Calculated properties

r2SCAN+rVV10 predicts that Ta on Sb's site in stibnite Sb2S3 (Pnma) (on the 4c site with 5 S neighbours at a mean 2.70 Å) has a distance from the Ta atom to its nearest neighbour, S (charge +2) of 2.36 Å, a displacement of the Ta atom from the lattice site (charge +2) of 0.25 Å, a distance from the Ta atom to its nearest neighbour, S (charge +1) of 2.44 Å, a displacement of the Ta atom from the lattice site (charge +1) of 0.24 Å, a distance from the Ta atom to its nearest neighbour, S (charge -1) of 2.37 Å and a displacement of the Ta atom from the lattice site (charge -1) of 0.27 Å.

r2SCAN-D4/SMD//B3LYP-D4 gives Ge-Si hydrolysis aided by H2NCH2CH2NH2 (aqueous, SiGe modeled as the cluster GeH2(SiH3)-SiH3) (with 3 extra water molecules treated explicitly, 1 mol L⁻¹ etchant, direct pathway involving no adduct) (remark: this method missed its lab check) a Gibbs energy of the reactant complex relative to the separated reactants (25 °C) of 26.0 kJ/mol.

harmonic transition-state theory on r2SCAN+rVV10//rev-vdW-DF2 predicts that the reaction Al(EtCp)(CH3)2* → Al(CH3)2* + (EtCp)* on Al-terminated NiAl(100) (remark: the same calculation in rev-vdW-DF2 missed its lab check on barriers; an adsorbate's ring lies on the surface, and has nearly left its metal; no saddle, as the path falls straight to the products) has a log10 of the forward rate constant in s⁻¹ (200 °C) of 12.8, a log10 of the forward rate constant in s⁻¹ (300 °C) of 13.1 and a log10 of the forward rate constant in s⁻¹ (400 °C) of 13.1.

r2SCAN+rVV10 on rev-vdW-DF2 geometries predicts that an ordered monolayer of the amine C6H7N (R-NH2 → RNH2*, R = phenyl) on clean MgO(100) surface (remark: this kind of calculation missed its lab check; at one density or more, not every molecule is bonded to the surface) has a packing density with the lowest energy per molecule (out of 3.25, 3.79 and 4.55) of 3.25 molecules/nm².